{"compound": "rutile TiO₂", "system": "gallium atom occupying a titanium lattice site adjacent to an oxygen vacancy defect (Ga_Ti–Vac_O), charge 0, spin 1/2, about C1 symmetry, nucleus: Ti with 6 O at 1.84 to 2.06 Å, 2.82 Å from the atom with the most spin", "method": "HSE06", "remark": "hardly checked against measurements for such a metal; the defect's images may have set the spin's place; much of the isotropic part may be the PAW potential's error; the orbital term is left out, and may be large", "isotropic hyperfine parameter a for ⁴⁷Ti [MHz]": 2.87}